Relaxed structures from a DFT study of these cases:
- an O vacancy with added 2 F near the interface of monoclinic HfO2(001) on amorphous SiO2
- an O vacancy near the interface of monoclinic HfO2(001) on amorphous SiO2

They can include metastable forms and reference structures, such as a clean host or a free molecule. Learned potentials proposed many of the starting structures, and made any amorphous part.

A periodic cell (F2Hf50O177Si39), relaxed in r2SCAN:
268
Lattice="11.4649 0 0 0.1224 11.5557 0 0 0 26.6217" pbc="T T T"
O 0.545 4.076 0.043
O 10.501 1.835 0.097
O 2.888 8.635 0.075
O 7.953 8.851 0.115
O 3.459 11.313 0.089
O 1.17 6.732 0.183
O 6.156 4.155 0.285
O 2.787 2.289 0.504
O 9.674 5.29 0.543
O 0.601 9.314 0.495
O 7.463 0.264 0.603
O 5.468 7.02 0.749
Hf 5.691 11.408 0.687
Hf 3.558 6.781 0.954
Hf 10.012 9.018 0.972
Hf 0.791 2.232 1.214
Hf 7.767 4.495 1.219
Hf 9.135 0.785 1.389
Hf 4.738 3.188 1.372
Hf 2.424 10.092 1.541
Hf 0.157 5.582 1.575
O 3.631 4.894 1.745
Hf 6.84 7.99 1.671
O 1.21 0.313 1.771
O 8.328 2.694 1.795
O 5.883 9.737 1.894
O 10.658 7.357 1.995
O 5.491 1.447 2.351
O 7.769 6.166 2.447
O 10.15 10.692 2.392
O 0.939 3.773 2.534
O 3.315 8.363 2.556
O 10.835 1.747 2.737
O 8.636 8.668 2.719
O 6.318 4.023 2.808
O 1.712 6.281 2.803
O 3.877 10.966 2.782
O 3.567 2.853 3.227
O 10.363 5.12 3.236
O 8.153 0.556 3.266
O 1.266 9.736 3.264
O 5.908 7.583 3.486
Hf 0.241 0.006 3.65
Hf 7.171 2.299 3.672
Hf 2.648 4.621 3.688
Hf 9.528 6.974 3.703
Hf 4.866 9.358 3.749
Hf 4.002 1.058 4.026
Hf 10.891 3.353 4.15
Hf 1.802 7.937 4.121
Hf 8.694 10.306 4.087
Hf 6.35 5.692 4.157
O 1.968 0.783 4.409
O 8.886 3.025 4.502
O 4.353 5.389 4.463
O 6.684 10.025 4.466
O 11.259 7.566 4.556
O 5.898 1.323 5.022
O 10.574 10.552 5.037
O 1.343 3.634 5.092
O 8.255 5.926 5.097
O 3.674 8.258 5.146
O 11.183 1.466 5.339
O 6.637 3.792 5.374
O 2.095 6.08 5.403
O 8.984 8.388 5.367
O 4.415 10.729 5.372
O 3.63 2.049 5.903
O 1.398 8.978 5.92
O 8.309 11.316 5.907
O 10.532 4.374 5.957
O 5.99 6.61 6.03
Hf 1.626 1.737 6.288
Hf 8.52 4.038 6.344
Hf 10.885 8.619 6.342
Hf 6.321 10.964 6.306
Hf 3.959 6.359 6.361
Hf 9.941 0.405 6.705
Hf 5.358 2.769 6.696
Hf 3.138 9.656 6.746
Hf 0.814 5.053 6.781
Hf 7.746 7.332 6.76
O 9.022 2.225 7.147
O 4.41 4.551 7.132
O 6.771 9.127 7.115
O 2.183 11.452 7.051
O 11.344 6.851 7.218
O 6.23 1.063 7.642
O 10.915 10.275 7.637
O 1.7 3.345 7.702
O 8.611 5.654 7.734
O 4.042 7.956 7.74
O 0.134 1.281 7.96
O 7.068 3.6 7.986
O 2.475 5.924 8.04
O 9.37 8.195 8.036
O 4.833 10.511 7.997
O 8.805 0.032 8.492
O 4.316 2.468 8.528
O 2.04 9.306 8.51
O 11.21 4.693 8.607
O 6.691 7.012 8.65
Hf 7.956 1.849 8.913
Hf 5.708 8.748 8.905
Hf 1.12 11.113 8.888
Hf 3.368 4.252 8.992
Hf 10.269 6.497 9.059
Hf 4.713 0.676 9.253
Hf 0.217 2.891 9.377
Hf 7.174 5.183 9.428
Hf 9.38 9.818 9.369
Hf 2.505 7.566 9.465
O 2.748 0.269 9.666
O 5.165 4.895 9.85
O 7.354 9.494 9.844
O 9.694 2.381 9.893
O 0.548 7.092 9.914
O 11.253 10.133 10.181
O 6.584 0.813 10.251
O 2.073 3.199 10.296
O 9.08 5.27 10.301
O 4.405 7.833 10.37
O 7.38 3.249 10.525
O 0.524 0.981 10.568
F 5.136 10.276 10.569
O 2.921 5.619 10.651
O 9.702 7.869 10.725
O 4.347 1.634 11.074
O 2.101 8.806 11.127
O 8.987 11.029 11.106
O 11.311 3.867 11.267
O 6.905 5.994 11.442
Hf 2.365 1.183 11.56
Hf 9.263 3.624 11.586
Hf 4.843 5.912 11.661
Hf 0.098 8.242 11.71
Hf 7.171 10.445 11.71
Hf 10.656 0.008 11.839
Hf 6.172 2.189 11.793
Hf 1.59 4.628 12.026
Hf 3.82 9.302 12.082
O 3.064 11.087 12.311
O 5.035 3.872 12.505
O 1.399 6.804 12.516
Hf 8.444 7.03 12.478
O 7.838 8.876 12.539
F 5.385 7.657 12.58
O 10.949 9.839 12.668
O 9.669 1.672 12.835
O 2.579 2.929 12.847
O 7.248 0.686 12.895
O 7.633 3.09 13.053
O 9.416 4.947 13.083
O 5.488 10.516 13.077
O 0.703 0.63 13.197
O 3.401 5.673 13.287
O 10.492 7.092 13.25
O 4.791 1.589 13.617
Si 4.036 3.089 13.55
O 3.325 8.307 13.648
Si 8.273 1.73 13.678
O 0.531 4.768 13.69
Si 2.484 6.954 13.734
Si 10.64 5.577 13.974
Si 5.001 0.023 14.248
O 8.055 6.901 14.422
O 1.351 9.783 14.358
Si 0.709 11.282 14.532
O 3.91 3.599 15.028
O 3.84 11.066 15.039
O 10.62 11.103 15.042
O 1.741 7.203 15.18
O 8.16 1.677 15.297
O 6.103 0.202 15.405
O 10.408 5.375 15.567
Si 1.394 8.742 15.614
O 8.822 9.17 15.612
O 1.419 0.332 15.806
Si 8.187 7.673 15.819
Si 10.178 9.908 16.069
O 11.352 8.795 16.19
Si 6.849 1.35 16.253
Si 2.84 11.029 16.3
O 5.936 2.689 16.446
Si 4.554 3.549 16.5
O 6.72 7.784 16.463
O 2.432 9.483 16.645
O 4.757 5.097 16.883
O 9.043 6.931 17.005
Si 10.26 5.877 17.098
O 3.425 2.867 17.425
O 10.012 10.579 17.515
O 3.366 0.215 17.577
O 0.164 6.583 17.588
O 7.167 0.754 17.722
O 4.54 7.68 17.715
Si 6.048 8.294 17.821
O 6.299 9.88 17.875
Si 4.186 6.119 18.005
O 2.61 5.948 18.185
Si 3.011 1.608 18.338
O 10.007 4.726 18.256
O 1.442 1.611 18.697
Si 6.977 11.065 18.745
Si 1.2 6.401 18.803
Si 9.971 10.651 19.115
O 6.641 7.706 19.227
O 4.96 5.669 19.35
O 8.383 10.693 19.483
O 10.648 0.411 19.587
O 1.363 7.78 19.611
O 3.924 1.724 19.653
Si 10.706 4.425 19.721
O 0.628 5.257 19.788
O 10.731 9.395 19.82
Si 0.347 1.481 19.889
O 5.86 11.361 19.871
O 11.039 2.88 19.99
Si 6.145 6.45 20.112
O 7.391 5.472 20.363
O 1.767 10.205 20.446
Si 0.703 8.971 20.455
Si 4.767 0.806 20.673
O 9.795 4.871 20.983
O 1.157 1.063 21.253
O 5.805 1.746 21.465
O 3.64 0.037 21.581
Si 8.325 5.01 21.596
O 5.501 6.856 21.553
Si 2.159 11.285 21.607
O 5.225 4.218 22.001
O 0.51 8.523 22.01
O 7.744 3.579 22.157
Si 6.234 3.002 22.361
Si 5.039 5.714 22.604
O 8.289 6.163 22.758
O 1.688 10.623 23.033
O 3.538 5.844 23.118
Si 0.726 9.334 23.393
O 6.046 2.45 23.882
O 5.986 5.812 23.915
Si 7.379 6.583 24.048
O 10.755 9.791 23.956
O 10.129 0.69 24.322
O 1.695 4.687 24.347
O 7.113 8.151 24.285
O 11.244 2.971 24.407
O 8.267 10.414 24.499
O 3.527 1.409 24.579
Si 3.208 5.167 24.562
O 1.332 8.397 24.569
O 10.688 5.481 24.754
Si 9.798 10.76 24.8
Si 4.8 2.414 24.887
O 4.124 3.871 24.919
Si 0.326 4.349 25.056
Si 11.098 1.598 25.198
Si 7.271 9.412 25.305
O 8.128 6.011 25.379
O 1.129 1.05 25.666
O 3.45 6.2 25.722
O 5.936 10.191 25.726
Si 9.69 6.205 25.793
Si 2.763 1.078 25.973
O 10.14 7.719 26.001
Si 1.387 8.214 26.171
O 5.218 1.821 26.359
O 9.976 10.766 26.418

A periodic cell (F2Hf50O177Si39), relaxed in r2SCAN:
268
Lattice="11.4649 0 0 0.1224 11.5557 0 0 0 26.6217" pbc="T T T"
O 0.528 4.079 0.043
O 10.5 1.829 0.086
O 2.885 8.647 0.087
O 7.941 8.848 0.106
O 3.459 11.321 0.094
O 1.182 6.731 0.203
O 6.142 4.171 0.282
O 2.783 2.295 0.506
O 9.649 5.299 0.527
O 0.593 9.309 0.509
O 7.462 0.257 0.604
Hf 5.688 11.412 0.676
O 5.463 7.017 0.756
Hf 3.552 6.785 0.944
Hf 9.999 9.021 0.967
Hf 0.784 2.234 1.209
Hf 7.753 4.502 1.218
Hf 9.131 0.793 1.386
Hf 4.726 3.2 1.375
Hf 0.139 5.585 1.575
Hf 2.413 10.098 1.552
O 3.603 4.901 1.737
Hf 6.826 8.004 1.673
O 1.195 0.313 1.767
O 8.309 2.696 1.784
O 5.853 9.743 1.887
O 10.638 7.359 1.992
O 5.476 1.449 2.352
O 7.751 6.175 2.444
O 10.137 10.696 2.389
O 0.923 3.775 2.531
O 3.297 8.357 2.57
O 10.819 1.753 2.726
O 8.621 8.678 2.719
O 6.297 4.031 2.8
O 1.677 6.282 2.824
O 3.854 10.967 2.797
O 3.561 2.865 3.232
O 10.341 5.125 3.228
O 8.146 0.566 3.268
O 1.255 9.743 3.281
O 5.903 7.6 3.496
Hf 0.218 0.009 3.647
Hf 7.148 2.302 3.662
Hf 2.629 4.63 3.692
Hf 9.51 6.98 3.7
Hf 4.843 9.361 3.758
Hf 3.979 1.063 4.024
Hf 10.876 3.358 4.139
Hf 1.784 7.939 4.136
Hf 8.674 10.314 4.089
Hf 6.326 5.7 4.152
O 1.94 0.802 4.396
O 4.327 5.423 4.45
O 8.866 3.039 4.484
O 6.66 10.049 4.455
O 11.238 7.574 4.562
O 5.875 1.331 5.02
O 10.556 10.559 5.042
O 1.323 3.643 5.087
O 8.232 5.939 5.087
O 3.658 8.265 5.168
O 11.153 1.474 5.329
O 6.61 3.8 5.353
O 2.074 6.091 5.418
O 8.964 8.401 5.371
O 4.388 10.729 5.384
O 3.601 2.033 5.903
O 10.513 4.384 5.947
O 8.286 11.314 5.917
O 5.97 6.598 6.042
O 1.382 8.962 5.956
Hf 1.597 1.738 6.278
Hf 8.498 4.046 6.317
Hf 6.294 10.973 6.305
Hf 3.936 6.376 6.375
Hf 10.863 8.631 6.35
Hf 9.912 0.418 6.707
Hf 5.325 2.78 6.676
Hf 0.785 5.071 6.778
Hf 7.723 7.349 6.752
Hf 3.12 9.658 6.776
O 2.131 11.436 7.027
O 8.975 2.229 7.127
O 4.333 4.538 7.084
O 6.735 9.133 7.09
O 11.319 6.867 7.234
O 6.201 1.074 7.642
O 10.886 10.282 7.644
O 1.661 3.358 7.689
O 8.593 5.66 7.713
O 4.027 7.957 7.781
O 0.098 1.29 7.939
O 7.035 3.621 7.946
O 4.811 10.522 8.007
O 2.447 5.947 8.07
O 9.35 8.204 8.065
O 8.798 0.061 8.519
O 4.292 2.485 8.505
O 11.177 4.717 8.598
O 6.705 7.05 8.643
O 2.051 9.318 8.59
Hf 7.897 1.864 8.902
Hf 5.704 8.773 8.915
Hf 1.087 11.128 8.886
Hf 3.305 4.245 8.971
Hf 10.262 6.519 9.074
Hf 4.677 0.7 9.247
Hf 0.15 2.894 9.349
Hf 7.171 5.195 9.35
Hf 9.373 9.84 9.385
Hf 2.522 7.577 9.543
O 2.707 0.329 9.604
O 5.139 4.934 9.72
O 9.619 2.413 9.846
O 7.327 9.596 9.794
O 0.544 7.104 9.963
O 11.249 10.159 10.188
O 6.545 0.839 10.279
O 2 3.194 10.272
O 9.022 5.316 10.277
O 4.506 7.821 10.42
O 7.308 3.313 10.505
O 0.467 1 10.554
F 5.057 10.253 10.609
O 2.891 5.576 10.681
O 9.694 7.898 10.793
O 4.294 1.683 11.03
O 11.216 3.855 11.204
O 8.985 10.974 11.172
O 2.15 8.688 11.29
O 6.833 6.159 11.416
Hf 2.329 1.207 11.524
Hf 4.846 5.928 11.499
Hf 9.188 3.631 11.554
Hf 7.102 10.545 11.674
Hf 6.079 2.253 11.834
Hf 0.142 8.162 11.806
Hf 10.786 11.538 11.857
Hf 1.482 4.526 12.036
O 2.952 11.061 12.203
Hf 3.849 9.361 12.272
Hf 8.41 7.095 12.432
O 4.972 4.035 12.482
O 7.448 8.815 12.451
O 1.452 6.647 12.633
O 11.002 9.798 12.673
O 9.661 1.72 12.791
O 2.523 2.851 12.813
O 7.261 0.743 12.881
O 4.009 7.205 12.901
O 7.614 3.137 13.034
O 9.273 5.038 12.992
O 5.435 10.808 12.99
O 0.678 0.66 13.196
O 10.507 7.076 13.281
O 4.865 1.844 13.531
Si 3.861 3.429 13.592
O 0.306 4.599 13.619
O 3.029 5.03 13.629
Si 8.275 1.783 13.653
Si 2.695 6.621 13.681
Si 10.519 5.528 13.94
Si 4.995 0.319 14.193
F 3.989 9.189 14.194
O 1.544 9.864 14.248
O 8.043 6.915 14.389
Si 0.759 11.298 14.52
O 3.626 0.059 14.959
O 10.694 10.988 15.018
O 2.278 7.374 15.054
O 3.854 3.317 15.181
O 8.199 1.742 15.276
O 6.086 0.344 15.382
O 10.317 5.297 15.534
Si 1.739 8.85 15.511
O 9.06 8.998 15.601
Si 8.228 7.613 15.816
O 1.331 0.366 15.862
O 0.222 8.747 16.092
Si 10.402 9.755 16.05
Si 6.89 1.442 16.247
Si 2.893 11.276 16.273
O 6.771 7.874 16.43
O 6.045 2.812 16.518
Si 4.615 3.597 16.551
O 2.684 9.677 16.554
O 4.745 5.205 16.703
O 8.972 6.787 17.026
Si 10.214 5.76 17.082
O 0.122 6.493 17.524
O 10.203 10.366 17.517
O 3.409 0.426 17.57
O 7.222 0.791 17.689
O 3.596 3.077 17.683
O 4.56 7.739 17.654
Si 6.069 8.345 17.787
Si 4.192 6.173 17.89
O 6.322 9.93 17.862
O 2.612 6.017 18.09
O 10.011 4.603 18.24
Si 3.085 1.757 18.441
O 1.503 1.78 18.74
Si 1.181 6.359 18.732
Si 7.035 11.106 18.712
Si 10.058 10.616 19.089
O 4.988 5.66 19.205
O 6.637 7.722 19.191
O 8.462 10.724 19.399
O 10.757 0.394 19.466
O 1.285 7.726 19.572
Si 10.72 4.367 19.714
O 0.66 5.176 19.706
O 3.945 1.726 19.791
Si 0.4 1.481 19.892
O 10.736 9.406 19.934
O 5.941 11.4 19.863
Si 6.133 6.438 20.032
O 11.024 2.837 20.091
O 7.38 5.467 20.316
Si 0.719 8.915 20.48
O 1.827 10.111 20.454
Si 4.825 0.767 20.729
O 9.801 4.9 20.94
O 1.212 0.985 21.228
O 5.442 6.812 21.462
O 5.854 1.684 21.561
Si 8.326 5.03 21.552
Si 2.214 11.21 21.598
O 3.825 11.494 21.595
O 5.221 4.18 21.974
O 0.558 8.452 22.033
O 7.754 3.603 22.14
Si 6.258 3.001 22.379
Si 5.025 5.688 22.548
O 8.288 6.198 22.701
O 1.718 10.578 23.03
O 3.535 5.817 23.094
Si 0.745 9.301 23.397
O 5.989 5.821 23.845
O 6.08 2.509 23.923
O 10.771 9.779 23.939
Si 7.378 6.597 23.998
O 10.146 0.679 24.309
O 7.099 8.161 24.263
O 11.247 2.973 24.402
O 1.697 4.696 24.36
O 8.281 10.405 24.488
O 3.547 1.424 24.584
Si 3.212 5.18 24.556
O 1.333 8.377 24.588
O 10.69 5.487 24.748
Si 9.813 10.748 24.786
Si 4.814 2.439 24.902
O 4.122 3.887 24.94
Si 0.323 4.353 25.055
Si 11.103 1.596 25.188
O 8.128 6.018 25.324
Si 7.271 9.414 25.29
O 1.138 1.056 25.657
O 3.458 6.233 25.699
O 5.941 10.203 25.71
Si 9.678 6.21 25.774
Si 2.77 1.087 25.97
O 10.136 7.719 25.997
Si 1.386 8.214 26.189
O 5.221 1.833 26.372
O 9.982 10.758 26.406

A periodic cell (F2Hf50O177Si39, charge +1, net moment 1 μB), relaxed in r2SCAN:
268
Lattice="11.4649 0 0 0.1224 11.5557 0 0 0 26.6217" pbc="T T T"
O 0.533 4.082 0.046
O 10.493 1.838 0.097
O 2.885 8.648 0.082
O 7.945 8.851 0.116
O 3.452 11.324 0.094
O 1.181 6.735 0.206
O 6.146 4.168 0.3
O 2.782 2.297 0.514
O 9.651 5.3 0.537
O 0.594 9.312 0.507
O 7.456 0.266 0.613
O 5.473 7.022 0.744
Hf 5.684 11.411 0.674
Hf 3.562 6.789 0.932
Hf 10.003 9.021 0.97
Hf 0.782 2.237 1.211
Hf 7.758 4.5 1.23
Hf 9.129 0.79 1.39
Hf 4.723 3.199 1.378
Hf 2.409 10.101 1.542
Hf 0.139 5.586 1.574
Hf 6.831 8.001 1.673
O 1.19 0.315 1.774
O 8.31 2.695 1.808
O 3.61 4.91 1.75
O 5.864 9.742 1.897
O 10.64 7.36 2.006
O 5.475 1.455 2.366
O 10.135 10.697 2.401
O 0.919 3.778 2.538
O 7.754 6.172 2.462
O 3.294 8.361 2.562
O 10.817 1.754 2.739
O 8.621 8.675 2.732
O 6.301 4.031 2.821
O 1.672 6.28 2.831
O 3.855 10.971 2.789
O 3.55 2.863 3.234
O 10.333 5.119 3.236
O 8.138 0.557 3.279
O 1.251 9.741 3.277
O 5.89 7.588 3.49
Hf 0.217 0.007 3.647
Hf 7.148 2.297 3.671
Hf 2.625 4.629 3.688
Hf 9.508 6.974 3.705
Hf 4.841 9.358 3.743
Hf 3.98 1.063 4.022
Hf 10.866 3.357 4.143
Hf 1.778 7.94 4.121
Hf 8.673 10.309 4.092
Hf 6.33 5.699 4.159
O 1.941 0.801 4.405
O 8.861 3.029 4.515
O 4.331 5.403 4.47
O 6.66 10.026 4.478
O 11.235 7.565 4.574
O 5.874 1.322 5.038
O 10.55 10.552 5.049
O 1.312 3.64 5.097
O 8.234 5.928 5.119
O 3.649 8.261 5.154
O 11.149 1.468 5.344
O 6.61 3.797 5.384
O 2.07 6.081 5.422
O 8.961 8.388 5.39
O 4.383 10.731 5.367
O 3.602 2.05 5.911
O 1.374 8.97 5.941
O 8.283 11.314 5.931
O 10.504 4.381 5.964
O 5.971 6.616 6.045
Hf 1.597 1.741 6.275
Hf 8.494 4.042 6.343
Hf 10.864 8.625 6.347
Hf 6.289 10.97 6.299
Hf 3.938 6.37 6.359
Hf 9.911 0.413 6.706
Hf 5.325 2.78 6.69
Hf 3.116 9.664 6.743
Hf 0.781 5.06 6.775
Hf 7.728 7.332 6.769
O 2.132 11.445 7.035
O 4.369 4.556 7.133
O 6.758 9.129 7.13
O 8.971 2.225 7.159
O 11.318 6.858 7.249
O 10.875 10.28 7.648
O 6.208 1.076 7.663
O 1.66 3.358 7.706
O 4.019 7.965 7.75
O 8.589 5.648 7.774
O 0.094 1.29 7.956
O 7.025 3.625 7.997
O 4.816 10.523 7.967
O 2.442 5.931 8.058
O 9.346 8.189 8.08
O 8.791 0.049 8.54
O 4.293 2.487 8.529
O 2.029 9.316 8.545
O 11.153 4.695 8.619
O 6.673 7.02 8.669
Hf 7.895 1.851 8.913
Hf 5.697 8.757 8.9
Hf 1.086 11.123 8.878
Hf 3.319 4.243 8.979
Hf 10.247 6.496 9.068
Hf 4.687 0.684 9.24
Hf 0.166 2.882 9.362
Hf 7.123 5.184 9.425
Hf 9.367 9.831 9.377
Hf 2.488 7.562 9.452
O 2.71 0.311 9.621
O 5.115 4.937 9.844
O 9.63 2.402 9.883
O 7.331 9.527 9.865
O 0.531 7.079 9.954
O 11.242 10.135 10.186
O 6.571 0.763 10.305
O 2.015 3.188 10.287
O 8.981 5.354 10.413
O 4.386 7.787 10.354
O 7.318 3.262 10.536
F 4.989 10.323 10.47
O 0.482 0.983 10.567
O 2.871 5.589 10.676
O 9.701 7.87 10.788
O 4.323 1.644 11.047
O 11.234 3.854 11.244
O 2.138 8.739 11.195
O 8.992 10.914 11.196
Hf 2.354 1.167 11.544
O 6.771 6.129 11.508
Hf 9.21 3.575 11.582
Hf 4.761 5.91 11.633
Hf 7.117 10.415 11.746
Hf 6.124 2.16 11.836
Hf 0.168 8.178 11.767
Hf 10.806 11.516 11.856
Hf 1.534 4.539 12.003
F 5.984 8.648 11.985
Hf 3.911 9.316 12.005
O 3.054 11.047 12.245
Hf 8.533 6.912 12.364
O 5.056 3.918 12.461
O 1.472 6.728 12.616
O 8.295 8.999 12.689
O 11.114 9.805 12.691
O 9.684 1.654 12.817
O 2.554 2.882 12.816
O 7.265 0.666 12.915
O 7.648 3.067 13.05
O 9.337 4.985 13.07
O 3.958 7.556 13.075
O 5.452 10.668 13.087
O 0.763 0.615 13.163
O 10.545 7.03 13.257
O 3.28 5.225 13.367
Si 3.961 3.296 13.546
O 4.798 1.721 13.578
Si 8.296 1.71 13.679
O 0.455 4.644 13.661
Si 2.686 6.725 13.681
Si 10.621 5.51 13.967
Si 5.004 0.197 14.253
O 7.973 7.023 14.289
O 1.646 9.771 14.276
Si 0.846 11.232 14.475
O 10.771 10.984 14.987
O 3.869 11.18 15.042
O 3.881 3.471 15.112
O 2.258 7.322 15.124
O 8.227 1.697 15.3
O 6.103 0.339 15.413
O 10.394 5.302 15.55
Si 1.645 8.77 15.572
O 8.974 9.097 15.584
O 1.448 0.337 15.784
Si 8.196 7.677 15.756
O 0.097 8.679 16.012
Si 10.359 9.786 16.016
Si 6.904 1.44 16.269
Si 2.904 11.136 16.329
O 6.742 7.873 16.403
O 6.046 2.815 16.468
Si 4.623 3.61 16.526
O 2.547 9.571 16.668
O 4.767 5.2 16.76
O 8.988 6.834 16.917
Si 10.23 5.813 17.081
O 10.23 10.401 17.485
O 3.421 0.344 17.583
O 3.574 2.998 17.579
O 0.122 6.556 17.557
O 7.207 0.808 17.721
O 4.563 7.739 17.667
Si 6.076 8.337 17.789
Si 4.191 6.176 17.929
O 6.332 9.922 17.858
O 2.608 6.01 18.094
O 9.994 4.672 18.242
Si 3.092 1.71 18.41
O 1.513 1.733 18.714
Si 7.036 11.097 18.724
Si 1.19 6.378 18.757
Si 10.07 10.615 19.069
O 6.66 7.703 19.177
O 4.97 5.678 19.254
O 8.474 10.703 19.375
O 10.754 0.393 19.468
O 1.334 7.737 19.598
O 3.979 1.727 19.739
Si 10.713 4.388 19.708
O 0.655 5.194 19.715
Si 0.4 1.485 19.873
O 10.756 9.392 19.885
O 5.947 11.377 19.88
O 11.028 2.847 20.024
Si 6.146 6.441 20.054
O 7.389 5.463 20.324
Si 0.732 8.932 20.479
O 1.823 10.143 20.453
Si 4.831 0.776 20.718
O 9.805 4.889 20.951
O 1.205 1.016 21.222
O 5.858 1.7 21.54
O 5.475 6.83 21.487
Si 8.331 5.024 21.565
Si 2.206 11.241 21.6
O 3.815 11.532 21.587
O 5.233 4.193 21.978
O 0.547 8.483 22.031
O 7.761 3.599 22.152
Si 6.261 3.004 22.38
Si 5.037 5.697 22.56
O 8.291 6.193 22.713
O 1.711 10.604 23.031
O 3.54 5.821 23.093
Si 0.743 9.322 23.401
O 6.072 2.496 23.917
O 5.99 5.822 23.865
Si 7.381 6.596 24.01
O 10.771 9.792 23.954
O 10.135 0.69 24.322
O 7.106 8.16 24.271
O 11.239 2.98 24.407
O 1.7 4.691 24.356
O 8.276 10.411 24.5
O 3.539 1.427 24.586
Si 3.214 5.176 24.551
O 1.334 8.388 24.584
O 10.695 5.494 24.756
Si 9.808 10.758 24.797
Si 4.811 2.436 24.902
O 4.126 3.888 24.944
Si 0.326 4.357 25.056
Si 11.094 1.606 25.196
O 8.13 6.018 25.338
Si 7.272 9.413 25.297
O 1.129 1.069 25.672
O 3.454 6.23 25.697
O 5.939 10.197 25.723
Si 9.68 6.21 25.781
Si 2.764 1.093 25.973
O 10.138 7.72 26.009
Si 1.386 8.215 26.183
O 5.217 1.832 26.375
O 9.976 10.767 26.42
